Computed values

When the (010) surface of Cu2CdGeSTe3 in Cm (12.7 Å film) is calculated with DFT-r2SCAN, the electron affinity is 4.48 eV.
We ran PET-OMat-S (machine-learned potential) on tetragonal TaPd9Sb2 in P4/mmm and found that its energy of formation is -0.41 eV/atom.
When tetragonal VMn5Ga4(101) surface in P4/mmm (film thickness 11.1 Å) is calculated with WC (remark: doubtful: it includes the strain energy of another functional's geometry), the surface energy is 2.21 J/m2.
We ran PBEsol+DMFT on lacunar spinel V4GeSe8(001) surface (film thickness 5.0 Å) and found that its largest lasting moment of a d shell in the paramagnet is 0.892 μB, its largest instantaneous moment of a d shell is 1.972 μB and its mass enhancement of the quasiparticles is 2.335.
When monoclinic PtSeTe in P21/m is calculated with DFT-PBEsol, the volume is 22.1 Å³/atom.
When a neutral Ta monovacancy (next to 2 As and 4 P) in triclinic Ta3Nb3AsP5 in P1 (vs. pure elements, 48 atoms/cell) is calculated with DFT-r2SCAN, the defect formation energy is 3.90 eV.
When C-site Se (next to 3 Hf and 3 Ti) in trigonal TiHf2C2N in P3m1 (sublattice concentration 1/8) is calculated with r2SCAN+SOC, the density of states within about 0.4 eV of the Fermi level is 0.277 states/eV per atom.
When In-site Co (next to 1 Ga and 3 S) in rhombohedral InGaSSe in R3m (dopant: Co, 12.5%) is calculated with rVV10, the net spin moment of the cell is 2 μB and the largest spin moment on one atom is 1.740 μB.
We ran PET-OMat-S (machine-learned potential) on tetragonal Mg5Pt3 in I4/mcm and found that its volume is 17.8 Å³/atom.
When a neutral Mg-on-Ga antisite in SrMg2AuGa in I4mm (25-atom cell, from the pure elements) is calculated with DFT-PBEsol, the defect formation energy is 0.78 eV.
When cubic NbW2Mo(110) surface in Fm-3m (film thickness 11.2 Å) is calculated with HSEsol+SOC, the theoretical band gap is 0.00 eV.
When tetragonal Ti2WGe2(100) surface in P4/mbm (film thickness 13.2 Å) is calculated with BEEF-vdW, the density of states within about 0.2 eV of the Fermi level is 0.667 states/eV per atom.
We ran PET-OMat-S (machine-learned potential) on orthorhombic Ni3Fe4Cu in Cmmm and found that its bulk modulus is 171 GPa.
We ran rVV10 on Au substituting for Mo in α-MoO3 in Pnma (25% Au) and found that its net spin moment of the cell is 1.041 μB and its largest spin moment on one atom is 0.569 μB.
We ran DFT-r2SCAN on rhombohedral CoNi2Zn(10-10) surface in R-3m (film thickness 5.1 Å) and found that its net moment is 0.81 μB/atom.
When monoclinic VSi2O6(001) surface in C2/c (film thickness 7.5 Å) is calculated with DFT-HSE06 (remark: doubtful: the run may have ended in a false, metastable or unconverged electronic or spin state), the work function is 6.99 eV.
When the (11-20) surface of WTiSi2C4 in P3m1 (6.3 Å film) is calculated with HSE12s, the electron affinity is 4.02 eV.
When monoclinic Al3InGa2Te6 in Cm is calculated with PET-OMat-S (machine-learned potential), the energy of formation is -0.25 eV/atom.
We ran DFT-PBEsol on tetragonal La2YSn in P4/mmm and found that its elastic constant C33 is 86.15 GPa, its elastic constant C44 is 43.30 GPa and its Poisson's ratio (Hill average) is 0.247.
When monoclinic Sn3Se4 in C2/m is calculated with optB86b-vdW (remark: doubtful: it includes the strain energy of another functional's geometry), the energy of formation is -0.38 eV/atom.
We ran PBEsol+DMFT on Ge-site Fe in monoclinic AgGeSiP3 in Cm (dopant: Fe, 25%) and found that its largest lasting moment of a d shell in the paramagnet is 0.583 μB and its largest instantaneous moment of a d shell is 1.718 μB.
We ran optB86b-vdW on tetragonal Sc2AsSb(110) surface in P4/mmm (film thickness 16.9 Å) and found that its density of states within about 0.2 eV of the Fermi level is 0.116 states/eV per atom.
When monoclinic YAu3Ga2(100) surface in C2/m (film thickness 15.2 Å) is calculated with DFT-r2SCAN, the mean distance to the nearest neighbour is 2.654 Å, the distance between the film's outermost nuclei is 14.40 Å and the shortest distance between two atoms is 2.523 Å.
We ran DFT-HSE06 on monoclinic Li4Ba2SrCaP4 in C2/m and found that its theoretical band gap is 1.46 eV.
We ran DFT-PBEsol on monoclinic MgSiO3 in Cm and found that its energy of formation is -2.59 eV/atom. When MgSiO3 (α1) is measured, the formation enthalpy is -1548.9 kJ/mol, or -3.2107 eV/atom (298 K).
We ran DFT-PBEsol on a neutral Se vacancy (site 4 of 4) in Pb7SSe4Te2 in I4mm (28-atom cell) (remark: doubtful) and found that its net spin moment of the cell is 0.167 μB and its largest spin moment on one atom is 0.050 μB.
We ran optB88-vdW on hexagonal Sc3Pd2In3 in P-62m and found that its density of states within about 0.2 eV of the Fermi level is 0.628 states/eV per atom.
When cubic K2TiRuO6 in Fm-3m is calculated with HSE12s, the density of states within about 0.4 eV of the Fermi level is 0.386 states/eV per atom.
When Te-site P in tetragonal Sc2Pd9Te in P4/mmm (sublattice concentration 1/4) is calculated with PET-OMAD-S (machine-learned potential), the substitution energy is -0.13 eV.
When a neutral Bi monovacancy (site 1 of 2) in monoclinic BiTe2 in C2/m (calculated in a cell of 36 atoms) is calculated with AK13, the theoretical widest gap near the Fermi level is 0.718 eV and the theoretical gap between filled and empty levels is 0.000 eV.
When orthorhombic LaIrGa3 in Fmm2 is calculated with PET-OMat-S (machine-learned potential), the volume is 20.3 Å³/atom.
When monoclinic Cr2MnZnF8(100) surface in C2/m (film thickness 6.8 Å) is calculated with DFT-r2SCAN (remark: not the ground state), the electron affinity is 2.91 eV.